Computed values

PbCdI4 [P3m1], under biaxial strain of +3.6% in the (0001) plane, other dimensions fixed
functional: PET-OMAD-S+D3(BJ) (machine-learned potential)
lowest zone-centre optic mode frequency (negative when imaginary): 16.04 cm^-1

B2 NiMn [Pm-3m]
functional: PBEsol
magnetization M: 2.16 μB per atom

CuGaI4 [I-4], biaxial ε∥ = +2.25%, (001) plane
functional: PBE
E(ε) − E(0): 0.941 meV/atom
mean in-plane stress (negative in compression): 0.110 GPa

zinc-blende ZnSe [F-43m]
functional: PBE
calculated smallest direct gap: 1.145 eV
measured: band gap 2.58 eV (298 K, direct)